First-principles data

model 2 of the a-HfO₂/a-SiO₂ interface with a nearby oxygen vacancy, 1.2 Å into the amorphous SiO2 from interface 1, total charge 0, reaction: Si-Si + H2O → Si-OH + H-Si | RPBE + transition-state theory with a kT/h prefactor (remark: one path at one site in one model; not checked against measurements) | log₁₀ of the forward reaction rate (s⁻¹) including zero-point energy at 125 °C -14.7 | log₁₀ of the forward reaction rate (s⁻¹) including zero-point energy at 400 °C -3.2 | log10 of the reverse-reaction rate per second with zero-point vibrational energy correction, 125 °C -9.3 | log10 of the reverse-reaction rate per second with zero-point vibrational energy correction, 400 °C 0.0
Si₀.₅Ge₀.₅(001)/SiO₂ interface with Si₀.₅Ge₀.₅ pseudomorphically strained to Si, Si dangling bond (backed by two Si and one Ge, a centre of the Pb family) near the interface, 0.9 Å into the Si0.5Ge0.5 from interface 1, total charge 0, reaction: Si-H + H′2 → Si-H′ + HH′ | RPBE + transition-state theory with a kT/h prefactor (remark: one path at one site in one model; the same calculation in HSE06 missed its lab check) | log₁₀ of the forward reaction rate (s⁻¹) including zero-point energy at 125 °C -16.9 | log₁₀ of the forward reaction rate (s⁻¹) including zero-point energy at 400 °C -4.5
a regular Si-Si bond near the interface of SiO2 on relaxed Si0.25Ge0.75(001), 0.7 Å into the Si0.25Ge0.75 from interface 2, total charge 0, reaction: Si-Si + HF → Si-F + H-Si | HSE06 + transition-state theory with a kT/h prefactor (remark: one path at one site in one model; not checked against measurements) | log₁₀ of the forward reaction rate (s⁻¹) including zero-point energy at 125 °C -8.3 | log₁₀ of the forward reaction rate (s⁻¹) including zero-point energy at 400 °C 0.6 | log10 of the reverse-reaction rate per second with zero-point vibrational energy correction, 125 °C -8.5 | log10 of the reverse-reaction rate per second with zero-point vibrational energy correction, 400 °C 0.5
near-interface N vacancy in Al₂O₃/GaN(0001), 6.1 Å into the GaN from interface 2, the N face, (000-1), of GaN against Al2O3, total charge +2, reaction: H in the N vacancy → the vacancy + H on a nearby anion | r²SCAN + transition-state theory with a kT/h prefactor (remark: one path at one site in one model; not checked against measurements) | log₁₀ of the forward reaction rate (s⁻¹) including zero-point energy at 125 °C -16.2 | log₁₀ of the forward reaction rate (s⁻¹) including zero-point energy at 400 °C -4.1
a Si dangling bond (backed by three C) near the interface of SiO2 on the polar faces of 4H-SiC (model 3), 0.6 Å into the 4H-SiC from interface 1, the Si face, (0001), of 4H-SiC against SiO2, total charge 0, reaction: Si• + HF → Si-F + H | LC-ωPBE + transition-state theory with a kT/h prefactor (remark: one path at one site in one model; the released atom ends up bonded, not free; not checked against measurements) | log₁₀ of the forward reaction rate (s⁻¹) including zero-point energy at 125 °C 0.9 | log₁₀ of the forward reaction rate (s⁻¹) including zero-point energy at 400 °C 6.0 | log10 of the reverse-reaction rate per second with zero-point vibrational energy correction, 125 °C -37.4 | log10 of the reverse-reaction rate per second with zero-point vibrational energy correction, 400 °C -16.6
Si₀.₇₅Ge₀.₂₅(110)/SiO₂ interface with Si₀.₇₅Ge₀.₂₅ pseudomorphically strained to Si, Si dangling bond (backed by three Si, a centre of the Pb family) near the interface, 0.7 Å into the Si0.75Ge0.25 from interface 2, total charge 0, reaction: Si• + HF → Si-F + H | HSE06 + transition-state theory with a kT/h prefactor (remark: one path at one site in one model; the released atom ends up bonded, not free; not checked against measurements) | log₁₀ of the forward reaction rate (s⁻¹) including zero-point energy at 125 °C 2.8 | log₁₀ of the forward reaction rate (s⁻¹) including zero-point energy at 400 °C 7.1 | log10 of the reverse-reaction rate per second with zero-point vibrational energy correction, 125 °C -1.1 | log10 of the reverse-reaction rate per second with zero-point vibrational energy correction, 400 °C 4.8
N DB with three Ga back bonds near the Si₃N₄/Al₀.₂₅Ga₀.₇₅N interfaces on the polar faces, 0.9 Å into the Al0.25Ga0.75N from interface 2, the N face, (000-1), of Al0.25Ga0.75N against Si3N4, total charge 0, reaction: N-H → bare N + H on a nearby anion | HSE06 + transition-state theory with a kT/h prefactor (remark: one path at one site in one model; not checked against measurements) | log₁₀ of the forward reaction rate (s⁻¹) including zero-point energy at 125 °C 9.0 | log₁₀ of the forward reaction rate (s⁻¹) including zero-point energy at 400 °C 10.8 | log10 of the reverse-reaction rate per second with zero-point vibrational energy correction, 125 °C 10.3 | log10 of the reverse-reaction rate per second with zero-point vibrational energy correction, 400 °C 11.6
a Si dangling bond (backed by two Si and one O) near the interface of HfSiO4 on Si(001), 0.6 Å into the Si from interface 2, the lower (001) face of Si against HfSiO4, total charge 0, reaction: Si-Cl + H2O → Si-OH + HCl | r²SCAN+rVV10 + transition-state theory with a kT/h prefactor (remark: one path at one site in one model; more than one step, with one saddle converged; not checked against measurements) | log₁₀ of the forward reaction rate (s⁻¹) including zero-point energy at 125 °C -5.5 | log₁₀ of the forward reaction rate (s⁻¹) including zero-point energy at 400 °C 2.3 | log10 of the reverse-reaction rate per second with zero-point vibrational energy correction, 125 °C 10.8 | log10 of the reverse-reaction rate per second with zero-point vibrational energy correction, 400 °C 11.9
a regular Sn-O bond near the interface of amorphous SiO2 on rutile SnO2(101), 0.8 Å into the rutile SnO2 from interface 1, total charge 0, reaction: Sn-O + H2 → Sn-H + H-O | r²SCAN + transition-state theory with a kT/h prefactor (remark: one path at one site in one model; the bonds that change differ from those named; not checked against measurements) | log₁₀ of the forward reaction rate (s⁻¹) including zero-point energy at 125 °C 5.6 | log₁₀ of the forward reaction rate (s⁻¹) including zero-point energy at 400 °C 8.8 | log10 of the reverse-reaction rate per second with zero-point vibrational energy correction, 125 °C -5.1 | log10 of the reverse-reaction rate per second with zero-point vibrational energy correction, 400 °C 2.5
O-vacancy defect near the SiO₂/Si(001) interface, structure 3, 0.9 Å into the Si from interface 1, total charge +1, reaction: Si-H-Si → Si-Si + H on a nearby anion | HISS + transition-state theory with a kT/h prefactor (remark: one path at one site in one model; not checked against measurements) | log₁₀ of the forward reaction rate (s⁻¹) including zero-point energy at 125 °C -11.9 | log₁₀ of the forward reaction rate (s⁻¹) including zero-point energy at 400 °C -1.5 | log10 of the reverse-reaction rate per second with zero-point vibrational energy correction, 125 °C 0.2 | log10 of the reverse-reaction rate per second with zero-point vibrational energy correction, 400 °C 5.6
V_O near the interfaces of SiO₂ on polar-terminated Al₀.₂₅Ga₀.₇₅N, 1.1 Å into the amorphous SiO2 from interface 2, the N face, (000-1), of Al0.25Ga0.75N against SiO2, total charge 0, reaction: Si-Si + H2O → Si-OH + H-Si | RPBE + transition-state theory with a kT/h prefactor (remark: one path at one site in one model; the bonds that change differ from those named; an end point may not be fully relaxed; more than one step, with one saddle converged; the reactants have a lower arrangement; not checked against measurements) | log₁₀ of the forward reaction rate (s⁻¹) including zero-point energy at 125 °C -14.4 | log₁₀ of the forward reaction rate (s⁻¹) including zero-point energy at 400 °C -3.0
V_O centre in the near-interface region of Al₂O₃ on cation-terminated In₀.₅Ga₀.₅As(001), 0.0 Å into the amorphous Al2O3 from interface 2, the lower cation-terminated (001) face of In0.5Ga0.5As against Al2O3, total charge +1, reaction: H in the O vacancy → the vacancy + H on a nearby anion | HSE06 + transition-state theory with a kT/h prefactor (remark: one path at one site in one model; not checked against measurements) | log₁₀ of the forward reaction rate (s⁻¹) including zero-point energy at 125 °C -10.5 | log₁₀ of the forward reaction rate (s⁻¹) including zero-point energy at 400 °C -0.7
an O vacancy near the interface of amorphous SiO2 on monolayer MoS2, 8.0 Å into the amorphous SiO2 from interface 1, total charge 0, reaction: Si-Si + H2 → Si-H + H-Si | RPBE + transition-state theory with a kT/h prefactor (remark: one path at one site in one model; may include a change elsewhere in the stack; not checked against measurements) | log₁₀ of the forward reaction rate (s⁻¹) including zero-point energy at 125 °C -11.1 | log₁₀ of the forward reaction rate (s⁻¹) including zero-point energy at 400 °C -1.0 | log10 of the reverse-reaction rate per second with zero-point vibrational energy correction, 125 °C -25.1 | log10 of the reverse-reaction rate per second with zero-point vibrational energy correction, 400 °C -9.4
Ga dangling bond back-bonded to three N atoms near the interface of SiO₂ on the polar faces of GaN, 0.7 Å into the GaN from interface 1, the Ga face, (0001), of GaN against SiO2, total charge 0, reaction: Ga• + NH3 → Ga-NH2 + H | HISS + transition-state theory with a kT/h prefactor (remark: one path at one site in one model; the dangling bond's spin starts on another atom; the released atom ends up bonded, not free; only one step of a longer route, starting from an intermediate; not checked against measurements) | log₁₀ of the forward reaction rate (s⁻¹) including zero-point energy at 125 °C -3.9 | log₁₀ of the forward reaction rate (s⁻¹) including zero-point energy at 400 °C 3.2 | log10 of the reverse-reaction rate per second with zero-point vibrational energy correction, 125 °C 9.1 | log10 of the reverse-reaction rate per second with zero-point vibrational energy correction, 400 °C 10.9
a Si dangling bond (backed by two N and one O) near the interface of Si4O5N2 on Si(001), 4.1 Å into the amorphous Si4O5N2 from interface 1, total charge 0, reaction: Si-H + HCl → Si-Cl + H2 | r²SCAN+rVV10 + transition-state theory with a kT/h prefactor (remark: one path at one site in one model; not checked against measurements) | log₁₀ of the forward reaction rate (s⁻¹) including zero-point energy at 125 °C 5.5 | log₁₀ of the forward reaction rate (s⁻¹) including zero-point energy at 400 °C 8.8 | log10 of the reverse-reaction rate per second with zero-point vibrational energy correction, 125 °C 4.2 | log10 of the reverse-reaction rate per second with zero-point vibrational energy correction, 400 °C 8.0
oxygen vacancy near the a-SiO₂/β-Ga₂O₃(2̄01) interface, 1.0 Å into the β-Ga2O3 from interface 1, total charge +2, reaction: H in the O vacancy + H on a nearby anion → the vacancy + H2 | HSE06 + transition-state theory with a kT/h prefactor (remark: one path at one site in one model; not checked against measurements) | log₁₀ of the forward reaction rate (s⁻¹) including zero-point energy at 125 °C -4.1 | log₁₀ of the forward reaction rate (s⁻¹) including zero-point energy at 400 °C 3.1 | log10 of the reverse-reaction rate per second with zero-point vibrational energy correction, 125 °C -3.7 | log10 of the reverse-reaction rate per second with zero-point vibrational energy correction, 400 °C 3.3